DFT results

Q: What does HSE06 hybrid DFT give for monoclinic AcLaTl2Te4 [P2/m]?
A: The formation energy per atom is -1.33 eV/atom.

Q: What does DFT-LDA give for chlorine-site fluorine (F_Cl) (site 1 of 2) in rhombohedral CsK2InCl6 [R3] (1 in 18)?
A: The computed max. energy gap near EF is 3.471 eV and the computed E_gap (HOMO-LUMO) is 3.471 eV.

Task: estimate the r2SCAN+rVV10 result for PtPdNi4 [F-43m].
Answer: density of states within about 0.4 eV of the Fermi energy 1.352 states/eV per atom, spin polarization ratio near the Fermi energy -74.96 % and largest single-site spin moment (m_max) 0.786 μ_B

Q: What does r2SCAN meta-GGA give for tetragonal SrCo2Sb2 [I4/mmm]?
A: The V/N is 21.2 Å3/atom.

Task: estimate the PBEsol+D3(BJ) result for the (0 1 0) face of monoclinic LaAuS2 [C2/m] (6.9 Å film).
Answer: IP 4.57 eV

Task: estimate the DFT-LDA result for tetragonal Mn6CoPt [P4/mmm].
Answer: density of states within about 0.4 eV of the Fermi energy 1.500 states/eV per atom, spin polarization ratio near the Fermi energy 4.43 % and largest single-site spin moment (m_max) 0.710 μ_B

Q: What does r2SCAN meta-GGA give for the (1 1 0) face of tetragonal MoIr [P4/mmm] (7.7 Å film)?
A: The average distance from each atom to its closest neighbor is 2.638 Å, the film thickness (nucleus to nucleus) is 5.635 Å and the min. internuclear distance is 2.623 Å.

Q: What does HSE06 hybrid DFT give for neutral antisite palladium on the manganese sublattice (Pd_Mn) in L12 MnPd3 (32-atom cell, Mn-rich) (remark: doubtful: it includes the strain energy of another functional's geometry)?
A: The formation enthalpy is 2.22 eV.